Crystal & Symmetry & Functional & net magnetization [μB per atom] \\
\hline
Y12Co6Ag & Im-3 & DFT (r2SCAN) & 0.04 \\